| crystal | space group | theory | result |
|---|---|---|---|
| Ti2PdPt2 | P4/mbm | DFT (r2SCAN) | states at the Fermi level 0.49 per eV per atom |
| Ca3Pd9AuB2 | P-3m1 | DFT (r2SCAN) | interband ε2 (3 eV) 8.6; interband ε2 (5 eV) 4.4 |
| ordered AuTe0.5Se0.5 | Cm, monoclinic | r²SCAN+rVV10 | absorption of a small sphere in water (400 to 700 nm) 16 μm²/μm³; absorption of a small sphere in water (700 to 1350 nm) 2.5 μm²/μm³ |
| K5V2S6 | C2/c, monoclinic | r²SCAN+rVV10 | mean Bader basin volume (K) 22.5 Å³; mean Bader basin volume (V) 10.8 Å³; mean Bader basin volume (S) 38.5 Å³ |
| Sr3MgSn6 | R-3c, rhombohedral | DFT (r2SCAN) | density 5.44 g/cm³ |
| Pd3Au2Al2 | C2/m, monoclinic | DFT (r2SCAN) | elastic constant (C11) 173 GPa; elastic constant (C12) 139 GPa; elastic constant (C13) 108 GPa; elastic constant (C22) 200 GPa; elastic constant (C23) 128 GPa; elastic constant (C33) 199 GPa |
| Tl3LaY2S6 | C2/m | r²SCAN+rVV10 | energy above hull 10 meV/atom; cohesive energy 4.93 eV/atom; density 5.80 g/cm³; formation energy with spin-orbit coupling -1.692 eV/atom |
| Ca2CdN2 | I4/mmm | r²SCAN shifted to the HSE06 gap | theoretical onset above band gap 1.21 eV; onset of direct absorption at 10 per μm 2.71 eV; direct absorption at 589 nm 1.1 per μm; efficiency of an ideal solar cell 0.5 μm thick by direct absorption 7.3 % |
| Cu4Zn3Ga | P4/mmm, tetragonal | DFT (r2SCAN) | states at the Fermi level per eV per atom of its element (Cu 3d) 0.065; states at the Fermi level per eV per atom of its element (Zn 3d) 0.007; states at the Fermi level per eV per atom of its element (Ga 4s) 0.062; states at the Fermi level per eV per atom of its element (Ga 4p) 0.35 |
| TaNb2VN | P4/mmm, tetragonal | DFT (r2SCAN) | formation energy -0.61 eV per atom |
| Li2Pd3P | R-3m, rhombohedral | DFT (r2SCAN) | permittivity at 633 nm (ε1) 3.2; permittivity at 633 nm (ε2) 12 |
| RbTlPbF6 | P312, trigonal | DFT (r2SCAN) | field gradient Vzz (Pb) 14.6 ×10²¹ V/m²; field gradient's asymmetry (Pb) 0.00; field gradient Vzz (F) 9.05 ×10²¹ V/m²; field gradient's asymmetry (F) 0.35 |
| SrPdPt2Ga2 | P-3m1 | DFT (r2SCAN) | states at the Fermi level 0.38 per eV per atom |
| Ca2AgSi3 | Fddd | DFT (r2SCAN) | reflectance (450 nm) 46 %; reflectance (550 nm) 42 %; reflectance (633 nm) 39 %; reflectance (650 nm) 38 % |
| TiMo2Ga | Ama2, orthorhombic | DFT (r2SCAN) | mean Bader charge (Ti) 1.17 e; mean Bader charge (Mo) -0.26 e; mean Bader charge (Ga) -0.66 e |
| Sr3Al2P4 | Pnnm, orthorhombic | r²SCAN+rVV10 | bulk modulus 54 GPa |